formula & space group & method & formation energy [eV per atom] \\
\hline
WPt6Zn & P4/mmm & r2SCAN & -0.36 \\
Zr2Co12As7 & P-6 & r2SCAN & -0.34 \\
Ba7GeB6O18 & R-3 & r2SCAN & -2.90 \\
Dion–Jacobson Ta3Sr2RbO10 & - & r2SCAN & -3.18 \\